Calculated properties

When the second intermediate in the aqueous cleavage of the Si-N bond of Si(NHSiH3)(OH)2-NHSiH3 (a cluster model of silicon nitride) by water (helped by H3PO4) (3 further explicit waters, etchant at 1 mol/L, associative path; at this point: adduct) is calculated with B3LYP-D4/C-PCM, the Si-N distance (bond to the leaving group) is 2.047 Å.
When the first transition state in the aqueous cleavage of the Si-N bond of Si(NHSiH3)2(OH)-NHSiH3 (a cluster model of silicon nitride) by NH2OH (by its O) (3 further explicit waters, etchant at 1 mol/L, associative path; at this point: Si-O forms) is calculated with B3LYP-D4/C-PCM, the Si-N distance (bond to the leaving group) is 1.746 Å, the magnitude of the imaginary frequency is 106 cm-1, the Si-O distance (forming bond) is 2.417 Å and the angle between the forming bond and the bond to the leaving group is 82 degrees.
When the second transition state for cleavage of the Si-N bond in the silicon nitride cluster model Si(NH2)3-NHSi(NH2)3 by aqueous OH⁻ (3 further explicit waters, etchant at 1 mol/L, associative path; at this point: H transfer) is calculated with B3LYP-D4/C-PCM, the Si-N distance (bond to the leaving group) is 1.777 Å and the magnitude of the imaginary frequency is 1030 cm-1.
When the third intermediate in the aqueous cleavage of the Si-N bond of Si(NHSiH3)2F-NHSiH3 (a cluster model of silicon nitride) by F⁻ (3 further explicit waters, etchant at 1 mol/L, associative path; at this point: adduct) is calculated with B3LYP-D4/C-PCM, the Si-N distance (bond to the leaving group) is 1.812 Å, the Si-O distance (new bond) is 1.774 Å and the angle between the new bond and the bond to the leaving group is 89 degrees.
When the third transition state in the aqueous cleavage of the Si-N bond of Si(OH)3-N(SiH3)2 (a cluster model of silicon nitride) by NH2OH (by its O) (3 further explicit waters, etchant at 1 mol/L, associative path; at this point: Si-N breaks) is calculated with B3LYP-D4/C-PCM, the Si-N distance (bond to the leaving group) is 2.317 Å and the magnitude of the imaginary frequency is 134 cm-1.
We ran B3LYP-D4/C-PCM on the fifth transition state in the aqueous cleavage of the Si-N bond of Si(NH2)3-NHSi(OH)3 (a cluster model of silicon nitride) by water (3 further explicit waters, in pure water, associative path; at this point: Si-N breaks) and found that its Si-N distance (bond to the leaving group) is 2.757 Å and its magnitude of the imaginary frequency is 41 cm-1.
When the gas-phase reaction Si(CH3)3(N(CH3)2) + SiH3NHSiH3 → Si(CH3)3(N(SiH3)2) + HN(CH3)2 (second reactant: a molecular model of an imide bridge; surface modeled: silicon nitride) is calculated with ωB97X-D3(BJ), the Si-N distance (new bond in the first product) is 1.75 Å, the Si-N Mayer bond order (new bond in the first product) is 0.99, the Hirshfeld charge on the Si at the reaction site in the first product is 0.43 e, the H-N distance (new bond in the second product) is 1.01 Å and the H-N Mayer bond order (new bond in the second product) is 0.98.
We ran B3LYP-D4/C-PCM on the fourth intermediate in the aqueous cleavage of the Si-N bond of Si(NH2)3-NHSiH3 (a cluster model of silicon nitride) by H2SO4 (3 further explicit waters, etchant at 1 mol/L, its parts already together, associative path; at this point: adduct) and found that its Si-N distance (bond to the leaving group) is 1.777 Å.
We ran B3LYP-D4/C-PCM on the first transition state in the aqueous cleavage of the Si-N bond of Si(SiH3)(NH2)2-NHSiH3 (a cluster model of silicon-rich nitride) by water (3 further explicit waters, in pure water, associative path; at this point: Si-O forms) and found that its Si-N distance (bond to the leaving group) is 1.715 Å, its magnitude of the imaginary frequency is 43 cm-1, its Si-O distance (forming bond) is 2.667 Å and its angle between the forming bond and the bond to the leaving group is 78 degrees.
When the reactant complex of the gas-phase ligand exchange SiH3N(CH3)2 + Al(C2H5)3 → SiH3CH2CH3 + Al(N(CH3)2)(C2H5)2 (multiplicity: singlet) is calculated with ωB97X-D3(BJ), the Si-N distance (bond that the reaction breaks) is 1.78 Å, the Si-N Mayer bond order (bond that the reaction breaks) is 0.89, the Al-C distance (bond that the reaction breaks) is 1.99 Å, the Al-C Mayer bond order (bond that the reaction breaks) is 1.01, the Si-C distance (bond that the reaction forms) is 3.33 Å and the Si-C Mayer bond order (bond that the reaction forms) is 0.03.
When the second transition state in the aqueous cleavage of the Si-N bond of Si(NHSiH3)3-NH2 (a cluster model of silicon nitride) by HF with H3PO4 (3 further explicit waters, etchant at 1 mol/L, its parts already together, associative path; at this point: H transfer) is calculated with B3LYP-D4/C-PCM, the Si-N distance (bond to the leaving group) is 2.012 Å and the magnitude of the imaginary frequency is 658 cm-1.
We ran ωB97X-D3(BJ) on the transition state of the gas-phase reaction Si(CH3)2(N(CH3)2)2 + SiCl(OSiH3)3 → SiCl(CH3)2(N(CH3)2) + Si(OSiH3)3(N(CH3)2) (singlet path; second reactant: a molecular model of a chloride; surface modeled: silica) and found that its Si-N distance (forming bond) is 1.77 Å and its Si-N Mayer bond order (forming bond) is 0.95.